Computed values

Q: What does r²SCAN+rVV10 give for Ru(EtCp)2 adsorbed on bare RuAl(110) (molecular adsorbate, areal density 1.00 nm⁻²) (remark: partly dissociated, with a bond stretched by over 18%; at best metastable, as a reacted form is lower in r2SCAN+rVV10)?
A: The maximum change in C–C bond length upon adsorption is 0.066 Å.

Q: What does r²SCAN give for an O atom (bonded to 2 In and 1 Zn; 2.85 Å from the defect) at interstitial H (charge +1; as a hydroxyl; nearest metals Zn at 2.6 Å, Zn at 2.6 Å, Zn at 2.7 Å, In at 2.9 Å and Ga at 3.1 Å) in amorphous InGaZnO4 quenched at 270 K/ps (remark: such values missed their lab check; a learned potential made the glass)?
A: The C_Q(¹⁷O) is 4.50 MHz and the electric field gradient asymmetry parameter is 0.45.

Task: estimate the r²SCAN-D4/SMD//B3LYP-D4 result for the aqueous cleavage of the Si-H bond of Si(OH)3-H by OH⁻ (3 further explicit waters, etchant at 1 mol/L, an alternative to the lowest path found, associative path) (remark: this method missed its lab check).
Answer: ΔG‡ at 25 °C (maximum rise in G from the reactants or any prior minimum) 51.9 kJ mol⁻¹

Task: estimate the HSE06 result for the Os(i) defect in Si (charge -1, spin 1/2, about D2d symmetry, nucleus: Si with 4 Si at 2.35 to 2.36 Å, 5.95 Å from the atom with the most spin, mean of 8 alike) (remark: the isotropic part lacks core polarization).
Answer: isotropic hyperfine interaction with the ²⁹Si nucleus -6.62 MHz and anisotropic HF interaction constant b for ²⁹Si (defined by A∥ = a + 2b) -0.62 MHz

Q: What does PBEsol give for the jump of one host Mo atom into a neighboring Mo vacancy in MoSi2 [I4/mmm] (3.2 Å jump with fractional vector 0, -1, 0) (remark: not checked against measurements)?
A: The activation barrier for the jump is 6.33 eV.

Task: estimate the RPBE ΔSCF on r²SCAN+rVV10 geometries result for a C atom (in C2H6Ga; bonded to 3 H and Ga; one of 2 alike) of reacted GaMe3 (split into C2H6Ga (on Al) and CH3 (on Al)) on clean (111) surface of aluminum (coverage 0.91 × 10¹⁴ cm⁻²) (remark: its lab check passed, but had no case like this; other products may be lower).
Answer: binding energy of the C 1s photoemission line (zero at the Fermi level, calibrated using one measured line) 283.48 eV

Task: estimate the r²SCAN result for the Σ61 (11 1 0)[001] symmetric tilt grain boundary in bcc Mo (remark: may depend on the cell's size).
Answer: largest interstitial void radius, measured to the nearest nucleus 2.36 Å

Task: estimate the transition-state theory on optB88-vdW//r²SCAN+rVV10 (no better than guessing on published processes) result for the initial uptake of tetraisopropoxohafnium after the inhibitor aniline (100 Pa; a full layer wherever it stays) on bare W(110) versus amorphous SiO2 with 4.1 OH per nm² (precursor at 10 Pa) (remark: r2SCAN+rVV10 missed its lab check on sticking probabilities; first steps on ideal surfaces, not a film's selectivity; one patch of a glass that a learned potential made; the slab has a lower form; this approach missed its lab check on selectivity; uptake on W(110) may be too high).
Answer: log10 of the W(110)/SiO2 uptake rate ratio at 150 °C 0.0, log10 of the W(110)/SiO2 uptake rate ratio at 250 °C 0.0 and log10 of the W(110)/SiO2 uptake rate ratio at 350 °C 0.0